Simulation summary

r2SCAN run on Sc4H7 (P-43m) finished: bulk modulus = 95 GPa
r2SCAN run on Pt3Co (Pm-3m) finished: formation energy = -0.13 eV/atom
r2SCAN+rVV10 run on ScRb3F6 (Fm-3m) finished: volume = 19.4 Å³/atom
r2SCAN run on BeCdSi2P4 (I-4) finished: volume = 18.9 Å³/atom
HSE06 run on Mg6GeO8 (Fm-3m) finished: computed least direct gap = 6.23 eV, density = 3.91 g/cm³, energy above competing phases = 10 meV/atom
r2SCAN run on HgAg2TeBr2(3 1 0) slab (Cmc21) finished: ionization energy = 5.95 eV
r2SCAN run on Sn3InTe4 (P4/mmm) finished: shear modulus = 24 GPa, Young's modulus = 60 GPa
r2SCAN+U run on Mn3As2O8(1 0 -4) slab (P21/c) finished: surface energy = 0.52 J/m2
r2SCAN+rVV10 with independent particles and HSE06's gap, where absorption reaches 1 per μm run on Zn2CdO3 (Imm2), gap: HSE06, wavelength: 589, thickness: 500 finished: photon energy at which absorption reaches 1 per μm = 1.72 eV
diffusion Monte Carlo on cohesion (with LDA's fixed nodes, against r2SCAN) run on NaSrAs (P-62m) finished: correction by diffusion Monte Carlo to the cohesive energy = -0.07 eV per atom
the RPA on formation and cohesion (on r2SCAN's orbitals) run on Nb2TaB6 (P6/mmm) finished: cohesive energy by the RPA = 6.89 eV per atom, formation energy by the RPA = -0.717 eV per atom
r2SCAN run on In3PdNa3O8 (R-3m) finished: bulk modulus = 95 GPa